tetragonal TiRuO4 (space group I41md, tetragonal) | r2SCAN+rVV10 | volume: 10 Å³ per atom
monoclinic RbCo2F6 (space group P21/m, monoclinic) | r2SCAN+U | formation energy: -2.4 eV per atom
tetragonal RbAgS2 (space group P4/mbm, tetragonal) | r2SCAN+rVV10 | density: 4.11 g/cm³ | cohesive energy: 3.09 eV/atom
cubic KAlS2 (space group P-43m, cubic) | r2SCAN meta-GGA | calculated band gap: 3.9 eV
trigonal LiVTe2 (space group P-3m1, trigonal) | DFT (PBE) | largest atomic moment: 2.06 μB | magnetisation: 0.25 T | size of the spin polarisation at Fermi level: 98 % | lead of parallel spins over the best other order: 20 meV per magnetic atom
monoclinic Cs2V2O5 (space group C2/m, monoclinic) | r2SCAN meta-GGA | calculated band gap: 1.2 eV
cubic Cu3MgCo4O12 (space group Im-3, cubic) | r2SCAN meta-GGA | density: 6.17 g/cm³ | energy above competing phases: 59 meV/atom | cohesive energy: 4.48 eV/atom | states at Fermi level: 0.43 per eV per atom
tetragonal Cs2PbHf2O6 (space group I4/mmm, tetragonal) | DFT (PBEsol) | density: 7.73 g/cm³
CsCaBi (space group P4/nmm) | HSE06 with spin-orbit coupling | band gap with spin-orbit coupling in HSE06: 1.23 eV | spin splitting at the valence edge in HSE06: 0.000 meV | Rashba coefficient of the valence edge in HSE06: 0.00 eV Å | spin splitting at the conduction edge in HSE06: 0.000 meV | Rashba coefficient of the conduction edge in HSE06: 0.00 eV Å | valley splitting of the valence edge in HSE06: 0.000 meV
TlBiSe2 (space group P63/mmc) | r2SCAN+rVV10 | formation energy: -0.5 eV per atom
orthorhombic K2AuSb (space group Cmcm, orthorhombic) | r2SCAN meta-GGA | formation energy: -0.6 eV per atom
CsCl-type CsH | r2SCAN meta-GGA | density: 4.01 g/cm³ | energy above competing phases: 15 meV/atom | cohesive energy: 1.75 eV/atom [observed: CsH (Fm-3m): cohesive energy 82 kcal/mol; CsH (rock salt, Fm-3m): density 3.42 g/cm³ (direct determination)]
orthorhombic W2Mn3B5 (space group Amm2, orthorhombic) | r2SCAN meta-GGA (remark: the magnetic order is undecided) | largest atomic moment: 2.57 μB | magnetisation: 0.00 T | size of the spin polarisation at Fermi level: 0.0 % | lead of parallel spins over the best other order: -3 meV per magnetic atom
tetragonal MnNbN (space group P4/nmm, tetragonal) | r2SCAN meta-GGA | largest atomic moment: 2.85 μB | magnetisation: 0.00 T | size of the spin polarisation at Fermi level: 0.0 % | lead of parallel spins over the best other order: -138 meV per magnetic atom
tetragonal Cs3BiF6 (space group P42/m, tetragonal) | r2SCAN meta-GGA | formation energy: -2.8 eV per atom
PdAuSn2 (space group P-3m1) | r2SCAN meta-GGA | density: 10.54 g/cm³ | energy above competing phases: -11 meV/atom | cohesive energy: 3.84 eV/atom | states at Fermi level: 0.32 per eV per atom